Calculated properties

Ge3Si3N8 (space group Cc), C substituting for N (site 1 of 8), 1 in 16 by DFT-r2SCAN => net spin moment of the cell 1 μB, largest spin moment on one atom 0.467 μB
2H-silicon carbide, N substituting for C, 1-in-18 replacement by DFT-PBE (remark: doubtful) => net spin moment of the cell 0.000 μB, largest spin moment on one atom 0.000 μB
MgO₂Zn (space group Pm), Cu substituting for Mg (site 3 of 3), 1-in-6 replacement by DFT-PBEsol => net spin moment of the cell 0.997 μB, largest spin moment on one atom 0.573 μB
SnSiO4 (space group C2221), neutral Sn vacancy, 24-atom cell by r2SCAN+D3(BJ)-ATM => net spin moment of the cell 4 μB, largest spin moment on one atom 0.686 μB
CdS₄SeZn₄ (space group Imm2), neutral vacant Zn site (site 2 of 4), supercell size: 30 atoms by DFT-r2SCAN (remark: doubtful: the moment doesn't fit the electron count, so bands are partly filled on this k-mesh) => net spin moment of the cell 1.784 μB, largest spin moment on one atom 0.179 μB
cristobalite-type boron phosphate (space group I4̄), Ge substituting for B, 1-in-5 replacement by DFT-r2SCAN => net spin moment of the cell 1 μB, largest spin moment on one atom 0.318 μB
manganese(II) sulfide (MnS) (space group R3̄m), Cu substituting for Mn, 1-in-14 replacement by RPBE => net spin moment of the cell 4 μB, largest spin moment on one atom 4.085 μB
alpha-cristobalite silica, B substituting for Si, 25% B substitution by rSCAN => net spin moment of the cell 1 μB, largest spin moment on one atom 0.185 μB
CaMg3H8 (space group Immm), Ga substituting for Mg (site 1 of 2), 1 in 6 by WC (remark: doubtful) => net spin moment of the cell 0.412 μB, largest spin moment on one atom 0.025 μB
In3P2As (space group P3m1), Si substituting for P (site 2 of 2), 1 in 8 by DFT-PBEsol (remark: doubtful) => net spin moment of the cell 0.136 μB, largest spin moment on one atom 0.016 μB
YN (space group P63/mmc), Si substituting for N, 1 in 24 by DFT-r2SCAN => net spin moment of the cell 1 μB, largest spin moment on one atom 0.308 μB
zinc blende gallium arsenide (space group F4̄3m), Fe substituting for Ga, 1-in-16 replacement by PBE+U => net spin moment of the cell 5.002 μB, largest spin moment on one atom 3.695 μB
O3-type sodium chromium disulfide, P substituting for S, 12.5% P substitution by DFT-PBEsol => net spin moment of the cell 11 μB, largest spin moment on one atom 2.860 μB
Y2Si2O7 (space group P21/m), Al substituting for Si (site 2 of 2), 1 in 8 by DFT-PBEsol (remark: doubtful) => net spin moment of the cell 1 μB
rutile titanium dioxide (space group P4₂/mnm), neutral vacant Ti site, supercell size: 48 atoms by DFT-r2SCAN => net spin moment of the cell 2 μB, largest spin moment on one atom 1.030 μB
MgY2Se4 (space group Fd-3m), Hf substituting for Y, 25% Hf by DFT-PBEsol (remark: doubtful) => net spin moment of the cell 0.375 μB, largest spin moment on one atom 0.119 μB
Al₂BiO₆Sc (space group R3), neutral vacant Sc site, supercell size: 40 atoms by DFT-PBEsol (remark: doubtful: the moment doesn't fit the electron count, so bands are partly filled on this k-mesh) => net spin moment of the cell 1.666 μB, largest spin moment on one atom 0.130 μB
AsAuSr (space group Cmcm), Si substituting for As, +3% biaxial strain in the (101̄0) plane (indexed on the ordered cell), 1 in 8 by PBEsol+D3(BJ) (remark: doubtful) => net spin moment of the cell 0.128 μB, largest spin moment on one atom 0.018 μB
AsBr₃Cl₂Mg₄ (space group P6̄2m), Cu substituting for Mg (next to 2 As and 3 Br), 6.25% Cu substitution by DFT-HSE06 (remark: doubtful) => net spin moment of the cell 1 μB
Al₂GaInN₄ (space group P4̄2m), Si substituting for N, 1-in-16 replacement by PBE0@PBE => net spin moment of the cell 0.992 μB, largest spin moment on one atom 0.163 μB
MgZn2O3 (space group P3m1), Cu substituting for Zn (site 3 of 4), 25% Cu by rSCAN (remark: doubtful) => net spin moment of the cell 0.989 μB, largest spin moment on one atom 0.622 μB
GeSi₃ (space group R3), neutral vacant Si site (site 3 of 5), supercell size: 24 atoms by DFT-r2SCAN (remark: doubtful: the moment doesn't fit the electron count, so bands are partly filled on this k-mesh) => net spin moment of the cell 0.771 μB, largest spin moment on one atom 0.172 μB
Al2PAs (space group P-4m2), neutral As vacancy (site 2 of 2), 24-atom cell by DFT-PBEsol (remark: doubtful) => net spin moment of the cell 0.334 μB, largest spin moment on one atom 0.026 μB
Ga₄SSe₃ (space group P3m1), Hg substituting for Ga (site 1 of 4), 1-in-16 replacement by vdW-DF-cx (remark: doubtful) => net spin moment of the cell 0.001 μB, largest spin moment on one atom 0.000 μB